{"compound": "In4P3As", "space_group": "Amm2", "method": "AM05", "computed smallest direct gap [eV]": 0.347}
{"compound": "zirconium trisulphide", "space_group": "P2₁/m, no. 11", "system": "fixed TiS₃ cell", "method": "DFT-HSE06", "remark": "doubtful: the step to a band edge, which was taken from another method's bands, may not hold here", "computed smallest direct gap [eV]": 1.125, "expt.": "unstrained ZrS3 (ZrSe3 type, P21/m): smallest direct gap 2.57 eV (single crystal, E perpendicular to b, optical absorption)"}